AlCsC$_2$O$_6$ (R$\bar{3}$); HSE06 hybrid DFT; lattice parameter a: 4.731 Å; lattice parameter c: 20.45 Å; ρ: 3.519 g/cm3; mean NN distance: 1.518 Å; average O nearest-neighbor distance: 1.278 Å
Mo$_3$SnSe$_8$ (R$\bar{3}$); GGA-PBEsol; elastic tensor component C$_{13}$: 66.01 GPa; elastic tensor component C$_{33}$: 180.4 GPa; elastic tensor component C$_{44}$: 60.99 GPa; maximum atom-resolved spin moment: 0.650 μ_B; polycrystalline Poisson's ratio ν (Hill average): 0.267; longitudinal sound speed in the polycrystalline material: 4.882 km/s